Simulation summary

With r2SCAN0, we obtain for CaO2 in C2/c, no. 15 a formation energy of -2.1 eV/atom. Measurements on CaO2 (I4/mmm) find a formation enthalpy of -659.4 kJ/mol (298 K).
Calculations on Ta5S2 in I4/mmm, no. 139 with rev-vdW-DF2 yield a formation energy of -0.6 eV/atom.
With B3LYP, we obtain for Si16SeS31 in C2, no. 5 a formation energy of -0.7 eV/atom.
Calculations on Sc7PdB24O48 in P1, no. 1 with r2SCAN yield a formation energy of -2.8 eV/atom.
Calculations on AlMgCsF6 in Imma, no. 74 with r2SCAN+rVV10 yield a formation energy of -3.8 eV/atom.
With r2SCAN, we obtain for Ga3RhU2 in Cm, no. 8 a formation energy of -0.5 eV/atom.
Calculations on Sc5O6 in C2/m, no. 12 with r2SCAN yield a formation energy of -3.4 eV/atom.
With r2SCAN, we obtain for KBO2 in R-3c, no. 167 a formation energy of -2.5 eV/atom. As measured, it has a formation enthalpy of -994.96 kJ/mol (298 K).